First-principles data

## CsSc₆Ir₅PtAl₂Te₂ (space group P4̄m2)
DFT-r2SCAN results
shear modulus: 42 GPa
Young's modulus: 104 GPa

## NaLiCaBr4 (space group Pnma)
DFT-r2SCAN results
net moment: 0.0 μB/atom

## NiIr₃Si₂ (space group P4̄m2)
DFT-r2SCAN results
volume: 14 Å³/atom

## Sc2Ta3Ge4 (space group Pnma), (111) surface
DFT-r2SCAN results
work function: 4.2 eV

## cubic lanthanum aluminum oxide (space group Pm3̄m)
the study of doping limits (r2SCAN, against HSE06's band edges) results
n-type doping limit below the conduction-band bottom: -0.16 eV
p-type doping limit above the valence-band top: 0.96 eV

## Mg₂Hf₄TiNbN₈ (space group I4/mmm)
DFT-r2SCAN results
density: 9.67 g/cm³
energy above competing phases: 48 meV/atom
cohesive energy: 6.60 eV/atom
states at Fermi level: 0.22 per eV per atom

## Ra2Zr6N9 (space group P-31m)
DFT-r2SCAN results
energy of formation: -1.6 eV/atom

## BeSnAsP (space group I2₁2₁2₁)
r2SCAN+rVV10 results
shear modulus: 51 GPa
Young's modulus: 124 GPa

## K2Ni2Si2O7 (space group P-31m), (10-11) surface
DFT-r2SCAN results
surface energy: 0.7 J/m2

## BaSiAs2 (space group I-42d), (110) surface
the study of adsorption in HSE06+D4 (starting from r2SCAN's structures) results
adsorption energy of O by HSE06+D4: -1.22 eV
adsorption energy of S by HSE06+D4: -1.30 eV
adsorption energy of O less that of S by HSE06+D4: 0.08 eV

## TlScSiSeS₃ (space group P2₁2₁2₁)
DFT-r2SCAN results
density: 4.46 g/cm³
energy above competing phases: 29 meV/atom
cohesive energy: 4.36 eV/atom

## TlV₃O₈ (space group Cmcm)
DFT-r2SCAN results
energy of formation: -2.3 eV/atom

## AgCuMgSiTe₃Se (space group Pc)
r2SCAN+rVV10 results
energy of formation: -0.4 eV/atom

## SmRh₂Ge₂ (space group P4/nmm)
DFT-r2SCAN results
bulk modulus: 150 GPa

## CoIrZnAl (space group F-43m), (110) surface
DFT-r2SCAN results
remark: on (110), O next to Al and Co, H to Ir
energy of H2O's fragments side by side in r2SCAN: -1.51 eV

## Cu₂SiTe₃ (space group Cc)
DFT-HSE06 results
volume: 26 Å³/atom